Computed values

According to PBE, V_Si⁰ (next to 2 Ge and 2 Si) in SiGe (Cm) (36-atom cell) has an average nearest-neighbor outward relaxation at the defect site of -0.160 angstrom and a largest atomic shift in the host crystal of 0.314 angstrom.

According to r2SCAN, V_N⁰ in Hf₂Zr₂C₃N (R3̄m) (32-atom cell) has an average nearest-neighbor outward relaxation at the defect site of 0.045 angstrom and a largest atomic shift in the host crystal of 0.050 angstrom.

According to PBEsol, P_As⁰ in BaRh₂AsP (I4mm) (25-atom cell) has an average nearest-neighbor outward relaxation at the defect site of -0.028 angstrom and a largest atomic shift in the host crystal of 0.058 angstrom.

At the r2SCAN level, V_O⁰ (4-fold site) in InAl₃O₆ (R3) (40-atom cell) shows an average nearest-neighbor outward relaxation at the defect site of -0.053 angstrom and a largest atomic shift in the host crystal of 0.515 angstrom.

At the PBEsol level, a neutral Co vacancy in CoAs2 (P-1) (36-atom cell) shows an average nearest-neighbor outward relaxation at the defect site of -0.042 angstrom and a largest atomic shift in the host crystal of 0.166 angstrom.

According to PBEsol, V_O⁰ (site 3 of 3) in BaSrNb₂O₆ (P4/mmm) (30-atom cell) has an average nearest-neighbor outward relaxation at the defect site of 0.006 angstrom and a largest atomic shift in the host crystal of 0.053 angstrom.

According to r2SCAN, V_Sn⁰ (site 1 of 4) in Sn₄Si₄C₅Ge₃ (Pm) (32-atom cell) has an average nearest-neighbor outward relaxation at the defect site of 0.254 angstrom and a largest atomic shift in the host crystal of 0.325 angstrom.

According to PBEsol, As_P⁰ in GaAlPAs (Pmm2) (32-atom cell) has an average nearest-neighbor outward relaxation at the defect site of 0.067 angstrom and a largest atomic shift in the host crystal of 0.069 angstrom.